Task: estimate the LDA result for Ta2Ti2Cu3 [P3m1].
Answer: formation energy from the elements -0.04 eV/atom

Q: What does MS-B86bl give for Pd substituting for Si in beta-Si3N4 [P63/m] (1 in 18)?
A: The substitutional energy is 8.44 eV.

Task: estimate the r2SCAN result for InLi3Ru8Nb4 [#221].
Answer: mean density of states in a window of roughly ±0.4 eV centred on E_F 0.781 states/eV per atom and ΔE_mix vs. Fm-3m NbRu2Li and Fm-3m NbRu2In 31.17 meV atom⁻¹

Q: What does PBEsol give for PbMgS2(11-20) [#166] (3.9 Å thick film)?
A: The valence band maximum below the vacuum level is 5.39 eV.